| Formula | Symmetry | System | Functional | Remark | ΔE relative to the Fm$\bar{3}$m configuration [meV per atom] |
|---|---|---|---|---|---|
| Co$_{2}$GaMn | Pm$\bar{3}$m, no. 221 | - | SOGGA | doubtful: it includes the strain energy of another functional's geometry | 71.53 |
| K$_{2}$PRb | P4/mmm, no. 123 | 33% unlike-species pairs, P4/mmm ordering | SevenNet-l3i5 (machine-learned potential) | - | 184.0 |
| Ba2RuFeO6 | P4/mmm | P4/mmm order with 33% unlike pairs | PET-OMat-S (machine-learned potential) | - | 45.69 |
| Ba$_{2}$MgMoO$_{6}$ | P4/mmm, no. 123 | 33% unlike-species pairs, P4/mmm ordering | DFT-r2SCAN | - | 181.9 |
| NbWMn2 | P4/mmm | P4/mmm order with 67% unlike pairs | DFT-HSE06 | doubtful: it includes the strain energy of another functional's geometry | 1.390 |
| Ba$_{2}$GeO$_{6}$Zr | P4/mmm, no. 123 | 67% unlike-species pairs, P4/mmm ordering | HSE12 | doubtful: it includes the strain energy of another functional's geometry | 33.12 |
| Sr2FeMoO6 (SFMO) | P4/mmm, tetragonal | P4/mmm ordered phase, 33% dissimilar pairs | BEEF-vdW | doubtful: it includes the strain energy of another functional's geometry | 29.85 |
| CdCs$_{2}$F$_{6}$Zn | P4/mmm, no. 123 | 33% unlike-species pairs, P4/mmm ordering | DFT-HSE06 | - | 11.57 |
| Sr2HgSn | P4/mmm | P4/mmm order with 67% unlike pairs | DFT (LDA) | doubtful: it includes the strain energy of another functional's geometry | 61.28 |
| Co$_{6}$MoTi | P4/mmm, no. 123 | 67% unlike-species pairs, P4/mmm ordering | SevenNet-0 (machine-learned potential) | - | 40.09 |
| CeInLi$_{2}$ | P4/mmm, no. 123 | 67% unlike-species pairs, P4/mmm ordering | PET-OMat-S (machine-learned potential) | - | 214.7 |
| Ba$_{2}$BiInO$_{6}$ | P4/mmm, no. 123 | 67% unlike-species pairs, P4/mmm ordering | DFT-PBEsol | - | 14.28 |